At the a learned potential (on structures that it relaxed and DFT didn't) level, Ga2Mg4Sr in Cmmm, #65 (ion: N, by: interstitial, directions: 1) shows a MLFF-predicted migration energy E_m of N_i along the easiest route of 0.86 eV.
At the a learned potential (on structures that it relaxed and DFT didn't) level, Mg4Si4Sr3 in Immm, #71 (ion: N, by: interstitial, directions: 1) shows a MLFF-predicted migration energy E_m of N_i along the easiest route of 1.46 eV.